Formula	Case	Method	Remark	Transition-state level, with the zero of energy at the separated reactants [eV]	Activation energy E_a referenced to the adsorbed state [eV]	ΔE‡ shift of the TS level by the inhibitor (inhibited − uninhibited, best site on each) [eV]
clean tungsten (110) surface	reaction MoO2(acac)2 → MoO(acac)2* + O* (MoO2(acac)2 = bis(acetylacetonato)dioxomolybdenum) at a full inhibitor layer of aniline (bound by aniline → C6H6N* + ½ H2; 2.7 per nm²), simulation cell cross-section 1.48 nm²	r2SCAN+rVV10	not checked against measurements; a higher saddle may lie on the way; from a constrained structure, not a true saddle	-2.85	0.26	3.41